We ran r²SCAN on tetragonal RuCuAl3 (I4mm) and found that its density of electronic states g(E) within roughly 0.2 eV on either side of the Fermi level is 0.232 states/eV per atom. We ran AM05 on tetragonal Au2Cu (I4/mmm) and found that its density of electronic states g(E) within roughly 0.2 eV on either side of the Fermi level is 0.264 states/eV per atom and its average electron speed at the Fermi level is 10.78 10⁵ m/s. We ran r²SCAN on orthorhombic USi (Pnma) and found that its density of electronic states g(E) within roughly 0.2 eV on either side of the Fermi level is 1.272 states/eV per atom, its spin polarization near E_F is 35.56 % and its maximum atom-resolved spin moment is 1.933 μ_B. When a slab model of the (10-11) surface of Fe3SnGe (film thickness ~8 Å, plane indexed on the ordered lattice) is calculated with BLYP, the density of electronic states g(E) within roughly 0.2 eV on either side of the Fermi level is 0.768 states/eV per atom, the spin polarization near E_F is -10.91 % and the maximum atom-resolved spin moment is 2.234 μ_B. We ran MS0 on the (001) surface of Ti3MoIr (Cmcm) (8.8 Å film) and found that its density of electronic states g(E) within roughly 0.2 eV on either side of the Fermi level is 0.865 states/eV per atom. When the (001) face of triclinic AgCu3In (P-1) (film thickness 18.2 Å) is calculated with N12, the density of electronic states g(E) within roughly 0.2 eV on either side of the Fermi level is 0.318 states/eV per atom. We ran r2SCAN+SOC on the (110) face of tetragonal PdAuIn2 (P4/mmm) (film thickness 4.7 Å) (remark: doubtful: the k-mesh, or the interpolation on it, may be too coarse) and found that its density of electronic states g(E) within roughly 0.2 eV on either side of the Fermi level is 0.279 states/eV per atom. When a slab model of the (110) surface of TaAu2Cu (ca. 8 Å thick, outermost gold exchanged for palladium) is calculated with HSE (remark: doubtful), the density of electronic states g(E) within roughly 0.2 eV on either side of the Fermi level is 0.536 states/eV per atom. We ran rev-vdW-DF2 on the (11-20) face of hexagonal La2RhAs2 (P63/mmc) (film thickness 8.5 Å) and found that its density of electronic states g(E) within roughly 0.2 eV on either side of the Fermi level is 0.714 states/eV per atom. We ran r²SCAN on a slab model of the (110) surface of ZnAl3 (thickness ≈ 8 Å, indexed as {100} in the underlying cubic cell) and found that its density of electronic states g(E) within roughly 0.2 eV on either side of the Fermi level is 0.409 states/eV per atom. We ran HSE on the (100) face of tetragonal SrZn2Ge2 (P4/nmm) (film thickness 8.7 Å) and found that its density of electronic states g(E) within roughly 0.2 eV on either side of the Fermi level is 0.252 states/eV per atom. When the (11-20) face of trigonal Hf3VAl2C2 (P3m1) (film thickness 7.9 Å) is calculated with GGA-PBEsol, the density of electronic states g(E) within roughly 0.2 eV on either side of the Fermi level is 0.632 states/eV per atom, the spin polarization near E_F is 2.32 % and the maximum atom-resolved spin moment is 0.541 μ_B. We ran TM on SrAu2Zn2 (P4/nmm) (remark: doubtful: the k-mesh, or the interpolation on it, may be too coarse) and found that its density of electronic states g(E) within roughly 0.2 eV on either side of the Fermi level is 0.464 states/eV per atom. We ran HSE on the (001) face of orthorhombic BaPtAl2 (Cmcm) (film thickness 11.0 Å) and found that its density of electronic states g(E) within roughly 0.2 eV on either side of the Fermi level is 0.447 states/eV per atom. When the (110) face of tetragonal Hf2CN (P4/nmm) (film thickness 9.1 Å) is calculated with mBEEF, the density of electronic states g(E) within roughly 0.2 eV on either side of the Fermi level is 0.137 states/eV per atom. We ran r²SCAN on the (100) face of tetragonal CoPdSi (P4/nmm) (film thickness 7.0 Å) and found that its density of electronic states g(E) within roughly 0.2 eV on either side of the Fermi level is 0.748 states/eV per atom. When CaPt2GaSn (P4/nmm) is calculated with HSE, the density of electronic states g(E) within roughly 0.2 eV on either side of the Fermi level is 0.466 states/eV per atom. We ran MS-PBEl on the (110) face of monoclinic CoTe2 (C2/m) (film thickness 10.0 Å) and found that its density of electronic states g(E) within roughly 0.2 eV on either side of the Fermi level is 0.529 states/eV per atom. We ran SOGGA on a slab model of the (100) surface of RhAs (ca. 11 Å thick, outermost arsenic exchanged for zirconium) and found that its density of electronic states g(E) within roughly 0.2 eV on either side of the Fermi level is 0.377 states/eV per atom. When a slab model of the (001) surface of Ca3Ni4In4 (ca. 8 Å thick, in the ordered crystal's own setting, outermost In sites occupied by Tl) is calculated with LDA, the density of electronic states g(E) within roughly 0.2 eV on either side of the Fermi level is 0.762 states/eV per atom. When the (100) face of monoclinic YAu3Ga2 (C2/m) (film thickness 7.6 Å) is calculated with r²SCAN, the density of electronic states g(E) within roughly 0.2 eV on either side of the Fermi level is 0.498 states/eV per atom. When the (10-10) face of trigonal Hf2VN3 (P-3m1) (film thickness 8.1 Å) is calculated with HSE (remark: doubtful), the density of electronic states g(E) within roughly 0.2 eV on either side of the Fermi level is 0.216 states/eV per atom. When a slab model of the (110) surface of MoNi2Zn (ca. 7 Å thick, outermost molybdenum exchanged for tungsten) is calculated with BEEF-vdW, the density of electronic states g(E) within roughly 0.2 eV on either side of the Fermi level is 0.684 states/eV per atom. When MnFeSn4 (I422) is calculated with GGA-PBEsol, the density of electronic states g(E) within roughly 0.2 eV on either side of the Fermi level is 0.628 states/eV per atom, the spin polarization near E_F is -36.26 % and the maximum atom-resolved spin moment is 2.188 μ_B.